Within r2SCAN, Mg2IrSn in P63/mmc is found to have an average volume per atom of 19.2 Å³/atom.
The (10$\bar{1}$0) facet of GdHg$_3$ intermetallic in P6$_3$/mmc, hexagonal was studied in r2SCAN, where its adsorption energy of intact NH$_3$ (r²SCAN) equals -0.70 eV.
Ir2Si in Pnma was studied in PBEsol, where its magnetic moment per atom equals 0.00 μ_B/atom.
Within r2SCAN+rVV10, La$_3$Ni$_6$Zn$_5$ intermetallic in Immm, orthorhombic is found to have an average volume per atom of 16.6 Å³/atom.
Ti$_5$CuSn$_3$ intermetallic in P6$_3$/mcm, hexagonal was studied in r2SCAN, where its average volume per atom equals 17.8 Å³/atom.
Within r2SCAN, SrCu3Ru4O12 in Im-3 is found to have a density of 7.04 g/cm3, an energy relative to competing phases of -1 meV per atom, an energy of cohesion of 4.92 eV/atom and a N(E$_F$) of 0.31 per eV per atom.
Within r2SCAN+rVV10, InGeSe in R$\bar{3}$m, rhombohedral is found to have an E$_{exf}$ per unit area of 16.0 meV/Å², an ionisation energy of a free-standing layer of 5.725 eV, an areal magnetization of an isolated monolayer of 0 μB per nm², a theoretical smallest direct bandgap minus fundamental bandgap of an isolated layer of 0.00 eV and a theoretical band gap increase from bulk to freestanding monolayer of 0.79 eV.
Within HSE06, PdB$_2$O$_4$ in I$\bar{4}$2d, tetragonal is found to have a theoretical bandgap energy of 2.93 eV.